DFT results

Crystal, Symmetry, Method, Optimally tuned short-range exact-exchange fraction [%], Second central moment of the Wannier function used in the tuning procedure [Å²]
Na3LiWO5, P-1, an optimally tuned hybrid (PBE-based), 26.0, 1.06
ZnAl4S7, Pmn21, an optimally tuned hybrid (PBE-based), 40.1, 1.93
CuGaSnSe4, I-4, an optimally tuned hybrid (PBE-based), 28.9, 2.39
elpasolite Cs2NaYF6, Fm-3m, an optimally tuned hybrid (PBE-based), 43.0, 1.30
Mg3MoO6, R3, an optimally tuned hybrid (PBE-based), 26.3, 1.03
ZnInGaO4, R3m, an optimally tuned hybrid (PBE-based), 25.7, 0.99
LiSrBS3, Pnma, an optimally tuned hybrid (PBE-based), 35.9, 5.12
NaAlTe2, I4/mcm, an optimally tuned hybrid (PBE-based), 36.2, 2.93
KTl2BS3, P21/m, an optimally tuned hybrid (PBE-based), 26.7, 4.79
BaSr3Ti4O12, I4mm, an optimally tuned hybrid (PBE-based), 22.6, 1.40
KCdAs, P4/nmm, an optimally tuned hybrid (PBE-based), 23.0, 4.08
Ca2BiScO6, P21/c, an optimally tuned hybrid (PBE-based), 23.4, 1.08
SrBi2O6, P-31m, an optimally tuned hybrid (PBE-based), 20.4, 0.95
CuPt-ordered Ga0.5Al0.5As, -, an optimally tuned hybrid (PBE-based), 30.8, 3.01
stannite Ag2ZnSiS4, -, an optimally tuned hybrid (PBE-based), 28.8, 2.06
CuInTe2, I-42d, an optimally tuned hybrid (PBE-based), 28.9, 7.54
AgScW2O8, P2/c, an optimally tuned hybrid (PBE-based), 38.9, 0.83
cubic double perovskite Ba2YBiO6, -, an optimally tuned hybrid (PBE-based), 22.4, 1.32
Cu2MgSiS4, Pmn21, an optimally tuned hybrid (PBE-based), 25.8, 3.41
chalcopyrite BeSnP2, -, an optimally tuned hybrid (PBE-based), 21.6, 7.69
Cu2AlBSe4, I-4, an optimally tuned hybrid (PBE-based), 25.9, 4.27
Rb2AgNbSe4, Fddd, an optimally tuned hybrid (PBE-based), 30.0, 2.64
InSbSe, Pbam, an optimally tuned hybrid (PBE-based), 26.1, 8.52
CdGe2O5, P-1, an optimally tuned hybrid (PBE-based), 26.6, 0.85
Cu2GeSe2S, Cmc21, an optimally tuned hybrid (PBE-based), 24.9, 3.82
Tl4V2O7, P-3m1, an optimally tuned hybrid (PBE-based), 17.7, 1.48
chalcopyrite CuAlSe2, -, an optimally tuned hybrid (PBE-based), 27.2, 3.24
monoclinic Y2O3, C2/m, an optimally tuned hybrid (PBE-based), 26.2, 1.16
RbCdGeAs2, P-1, an optimally tuned hybrid (PBE-based), 22.9, 4.25
CdI2-type SnSe2, -, an optimally tuned hybrid (PBE-based), 21.1, 5.05
AgInS2, P-4m2, an optimally tuned hybrid (PBE-based), 26.5, 2.05
TlTaS3, Pnma, an optimally tuned hybrid (PBE-based), 20.9, 2.84